Q: What does harmonic transition-state theory on optB88-vdW//rev-vdW-DF2 give for the reaction Ru(OH)F4* + H* → RuF4* + H2O* on Ru(0001) (remark: the same calculation in rev-vdW-DF2 missed its lab check on barriers; the saddle is only one stage's, and another may be higher; DFT didn't follow the whole path)?
A: The log10 of the forward reaction rate per site in s⁻¹ at unit coverages and 200 °C is 1.2, the log10 of the forward reaction rate per site in s⁻¹ at unit coverages and 300 °C is 3.4, the log10 of the forward reaction rate per site in s⁻¹ at unit coverages and 400 °C is 5.0 and the log10 of the reverse rate constant in s⁻¹ at 300 °C, per site at unit coverages is 4.5.

Task: estimate the HSE06 result for a zinc–oxygen divacancy (V$_{Zn}$–V$_{O}$) in monoclinic InGaZnO$_{4}$ in P2/m, no. 10 (with its cations ordered, on the O site with 2 Ga + 2 Zn neighbours at a mean 1.99 Å, net spin 0 μB at charge +2 and 1 μB at charge +1, in a metastable form at charge +2) (remark: may be a broken-symmetry spin state; one charge is never the lowest (negative U); the carrier changes its orbital on the way; from an extrapolated curve; such barriers missed their lab check, and real ones can be far lower).
Answer: E$_{b}$ (Marcus), electron capture, q = +2 0.46 eV and nonradiative hole capture barrier in the Marcus approximation, charge state +1 before capture 0.16 eV